{"compound": "gaseous SnH2(NH3)⁻", "system": "doublet, in loosely held pieces, anion of: amminedihydridotin", "method": "ωB97X-D3(BJ)", "zero-point energy [eV]": 1.242, "lowest harmonic wavenumber [cm-1]": 50, "highest harmonic wavenumber [cm-1]": 3586}
{"compound": "gaseous SnF4(NMe3)⁻", "system": "doublet, anion of: tetrafluoro(trimethylamine)tin", "method": "ωB97X-D3(BJ)", "zero-point energy [eV]": 3.528}
{"compound": "gaseous TaHF2⁺", "system": "doublet, cation of: difluorohydridotantalum", "method": "ωB97X-D3(BJ)", "zero-point energy [eV]": 0.293}
{"compound": "gaseous Te(OMe)⁺", "system": "triplet, cation of: methoxotellurium", "method": "ωB97X-D3(BJ)", "zero-point energy [eV]": 1.128, "lowest harmonic wavenumber [cm-1]": 87, "highest harmonic wavenumber [cm-1]": 3216}